First-principles data

TlCm$_5$Se$_8$ [No. 82]
functional: r2SCAN+rVV10
computed least direct gap: 1.62 eV